DFT-r2SCAN gives FrCsRhF5 (Pmmm) a largest normal-mode wavenumber at the simulation cell's Brillouin-zone center of 512.1 cm-1.

SevenNet-0 (machine-learned potential) gives AlGaTe3 (No. 9) a largest normal-mode wavenumber at the simulation cell's Brillouin-zone center of 297.7 cm-1 and a mixing enthalpy with respect to Imm2 Al2Te3 and Imm2 Ga2Te3 of -4.030 meV/atom.

rigid-ion Morse (force field) predicts that tetragonal SrSnO3 (I4/mcm) has a largest normal-mode wavenumber at the simulation cell's Brillouin-zone center of 860.3 cm-1.

DFT-HSE06 predicts that CrFe2ScN (No. 123) (remark: doubtful) has a largest normal-mode wavenumber at the simulation cell's Brillouin-zone center of 519.2 cm-1.

DFT-PBEsol predicts that BaMgO2 (No. 51) has a largest normal-mode wavenumber at the simulation cell's Brillouin-zone center of 578.3 cm-1.

PET-OMat-S (machine-learned potential) gives CaZn (No. 221) a largest normal-mode wavenumber at the simulation cell's Brillouin-zone center of 163.1 cm-1.

PET-MAD-S 1.6 (machine-learned potential) predicts that FrPdO2 (Cmcm) has a largest normal-mode wavenumber at the simulation cell's Brillouin-zone center of 593.5 cm-1.

SevenNet-0+D3(BJ) (machine-learned potential) predicts that CuSCO3F3 (R-3) has a largest normal-mode wavenumber at the simulation cell's Brillouin-zone center of 1119 cm-1.

DFT-PBEsol gives Ba2AlTaO6 (Fm-3m) a largest normal-mode wavenumber at the simulation cell's Brillouin-zone center of 777.0 cm-1, a polycrystalline shear modulus in the Voigt-Reuss-Hill approximation of 104.9 GPa, a VRH Young's modulus of 262.6 GPa, an elastic tensor component C11 of 276.8 GPa, an elastic tensor component C12 of 125.9 GPa and an elastic tensor component C44 of 130.8 GPa.

DFT-PBEsol predicts that Cu2GaAlO4 (No. 82) has a largest normal-mode wavenumber at the simulation cell's Brillouin-zone center of 713.4 cm-1.

CHGNet 0.3.0 (machine-learned potential) predicts that Sn (Cmce) (remark: doubtful: it relaxed to a cell whose proportions differ from the given one's by over 8%) has a largest normal-mode wavenumber at the simulation cell's Brillouin-zone center of 86.02 cm-1.

HISS predicts that W3Si2Ge4 (No. 5) has a largest normal-mode wavenumber at the simulation cell's Brillouin-zone center of 382.9 cm-1 and a mixing enthalpy with respect to P6222 WSi2 and P6222 WGe2 of 25.52 meV/atom.

r²SCAN+D3(BJ) gives α-hafnium nitride bromide a largest normal-mode wavenumber at the simulation cell's Brillouin-zone center of 796.9 cm-1.

SevenNet-0 (machine-learned potential) predicts that ZrVSn (No. 139) (remark: doubtful: it relaxed to a cell whose proportions differ from the given one's by over 8%) has a largest normal-mode wavenumber at the simulation cell's Brillouin-zone center of 241.4 cm-1.

DFT-r2SCAN predicts that Cs2ThIBr5 (No. 8) has a largest normal-mode wavenumber at the simulation cell's Brillouin-zone center of 183.0 cm-1 and a mixing enthalpy with respect to P-3m1 Cs2ThI6 and P-3m1 Cs2ThBr6 of 4.200 meV/atom.

MACE-MPA-0 (machine-learned potential) gives Zr2GaO (No. 8) (remark: doubtful: it relaxed to a cell whose proportions differ from the given one's by over 8%) a largest normal-mode wavenumber at the simulation cell's Brillouin-zone center of 370.1 cm-1.

DFT-HSE06 gives Fr2CuAgS3O (No. 8) a largest normal-mode wavenumber at the simulation cell's Brillouin-zone center of 543.0 cm-1.

DFT-r2SCAN predicts that SrCa3Cl4Br4 (No. 8) has a largest normal-mode wavenumber at the simulation cell's Brillouin-zone center of 227.5 cm-1 and a mixing enthalpy with respect to P21/m SrClBr and P21/m CaClBr of 4.055 meV/atom.

DFT-PBEsol gives TaIrCoAl (No. 160) (-3% (110) biaxial strain) a largest normal-mode wavenumber at the simulation cell's Brillouin-zone center of 350.0 cm-1, a largest on-site spin moment of 1.200 Bohr magnetons, a strain-induced change in total energy of 32.94 meV/atom and a mean in-plane stress σ_∥ (positive = tensile) of -13.07 GPa.

DFT-r2SCAN gives HfTiO4 (I41/amd) a largest normal-mode wavenumber at the simulation cell's Brillouin-zone center of 929.9 cm-1.

DFT-HSE06 gives Cd3InGa2P3Se3 (No. 8) a largest normal-mode wavenumber at the simulation cell's Brillouin-zone center of 348.9 cm-1 and a mixing enthalpy with respect to R3m CdInPSe and R3m CdGaPSe of -2.278 meV/atom.

DFT-PBEsol predicts that Cs2NaInBr5Cl (I4mm) has a largest normal-mode wavenumber at the simulation cell's Brillouin-zone center of 244.3 cm-1 and a mixing enthalpy with respect to Fm-3m Cs2NaInCl6 and Fm-3m Cs2NaInBr6 of 1.587 meV/atom.

r²SCAN+D3(BJ) predicts that ordered Zr0.5Ti0.5Se3 (No. 6) has a largest normal-mode wavenumber at the simulation cell's Brillouin-zone center of 331.6 cm-1 and a mixing enthalpy with respect to P21/m ZrSe3 and P21/m TiSe3 of 12.78 meV/atom.

DFT-r2SCAN gives MgCd3Se4 (P-43m) a largest normal-mode wavenumber at the simulation cell's Brillouin-zone center of 275.0 cm-1.